Simulation summary

## CdIn₈ in I4/mmm, no. 139
DFT (PBEsol) results
remark: doubtful
N(E) within ~0.2 eV of EF: 0.414 states/eV per atom

## Hf2S2SeTe in Cm, at 1 GPa
mBEEF results
N(E) within ~0.2 eV of EF: 0.065 states/eV per atom

## Ba₂OsP₂ in I4/mmm, no. 139
rSCAN results
remark: doubtful: differences from other cells or methods may come from unequal k-meshes, smearings or other settings
N(E) within ~0.2 eV of EF: 0.512 states/eV per atom

## BaAg₂Pd in Cmcm, no. 63, +1.6% equibiaxial strain in (100)
DFT (PBEsol) results
N(E) within ~0.2 eV of EF: 0.373 states/eV per atom
ΔE vs. the undeformed cell: 1.857 meV atom⁻¹
mean in-plane stress σ∥ (positive = tensile): 0.926 GPa

## Sc5Ag4In in P4/mmm, +0.75% biaxial strain in the (001) plane
WC results
N(E) within ~0.2 eV of EF: 0.883 states/eV per atom

## NiFe in Pm3̄m, no. 221
r2SCAN+rVV10 results
N(E) within ~0.2 eV of EF: 1.318 states/eV per atom
average vF: 3.087 10⁵ m/s
spin polarization near the Fermi level: -79.11 %
largest local magnetic moment (spin contribution): 3.150 μB
experiment: Fe0.5Ni0.5 (alloy, Fm-3m): ordered moment = 2.6 μB (for Fe, neutron diffraction and magnetometry)

## RuNi2Pt2Pd in P4/mmm, +1% biaxial strain in the (001) plane
SCAN+rVV10 results
N(E) within ~0.2 eV of EF: 1.043 states/eV per atom
spin polarization near the Fermi level: -47.51 %
largest local magnetic moment (spin contribution): 0.911 μB

## VB₃ in R3̄m, no. 166, +0.8% uniaxial deformation along [11̄00]
DFT (PBEsol) results
N(E) within ~0.2 eV of EF: 0.167 states/eV per atom
ΔE vs. the undeformed cell: 0.802 meV atom⁻¹
longitudinal stress in uniaxial tension (+) or compression (−): 4.301 GPa

## Pb₂SnCd₂Se₅ in I4mm, no. 107
r2SCAN meta-GGA results
N(E) within ~0.2 eV of EF: 0.056 states/eV per atom

## RhPdO₂ in R3̄m, no. 166
SOGGA results
N(E) within ~0.2 eV of EF: 0.163 states/eV per atom
average vF: 5.362 10⁵ m/s

## Mg3Y4Ga in P4/mmm, +4.5% biaxial strain in the (001) plane, other dimensions held
r2SCAN meta-GGA results
N(E) within ~0.2 eV of EF: 0.905 states/eV per atom
ΔE vs. the undeformed cell: 33.67 meV atom⁻¹
mean in-plane stress σ∥ (positive = tensile): 4.199 GPa

## CdCoO2 in P4/nmm
SOGGA results
remark: not the ground state
N(E) within ~0.2 eV of EF: 0.771 states/eV per atom
spin polarization near the Fermi level: -94.24 %
largest local magnetic moment (spin contribution): 2.589 μB